Computed values

formula & space group & case & functional & remark & surface formation energy [J/m2] & experiment \\
\hline
(001)-oriented TaW₂ surface & Fmmm & d_slab = 6.7 Å & PET-OMat-S (machine-learned potential) & - & 3.2 & - \\
(100)-oriented Nb₂AlN₃ surface & C2/m & d_slab = 4.7 Å & PBEsol & - & 3.0 & - \\
(112̄0)-oriented GaAl₄PSb₄ surface & R3m & d_slab = 4.3 Å & PBEsol & - & 0.5 & - \\
(110)-oriented B33 ZrNi surface & - & d_slab = 6.3 Å & EAM (force field) & - & 2.4 & - \\
β-Si3N4 & P63/m & (0001) surface, 4.4 Å film & LDA & doubtful: it includes the strain energy of another functional's geometry & 3.3 & Si3N4 (phase not stated): mean surface energy 1.8 J/m² (clean powder) \\
(010)-oriented Cd₃SSeTe surface & Cm & d_slab = 6.5 Å & PET-MAD-S 1.6 (machine-learned potential) & - & 0.4 & - \\
(010)-oriented HfTiNbN₃ surface & Imm2 & d_slab = 8.7 Å & PBEsol & - & 1.6 & - \\
(112̄0)-oriented MoRu surface & P6̄m2 & d_slab = 9.6 Å & PET-MAD-S 1.6 (machine-learned potential) & - & 2.8 & - \\
sphalerite (zinc(II) sulfide) & - & (110) surface plane, d_slab = 3.8 Å & PBEsol & - & 0.4 & - \\
TaNbO5 & Cm & (010) surface, 5.8 Å film & PBE & - & 0.6 & - \\
LiIr3 & Imm2 & (100) surface, 8.0 Å film & LDA & doubtful: it includes the strain energy of another functional's geometry & 3.0 & - \\
AlPS₄ (aluminium thiophosphate) & I4̄ & (100) surface plane, d_slab = 5.5 Å & MACE-MPA-0 (machine-learned potential) & doubtful & -0.1 & - \\